According to r2SCAN, interstitial H in non-crystalline In-Si oxide of metal ratio In:Si = 14:1 (electron chemical potential at the CBM, ½H$_{2}$ as the reservoir) (remark: a learned potential made the glass; not checked against measurements) has a standard deviation over samples of the formation energy at the most stable site (charge +1) of 0.12 eV and a standard deviation over samples of the formation energy at the most stable site (charge -1, counting only the hydride at -1) of 0.30 eV.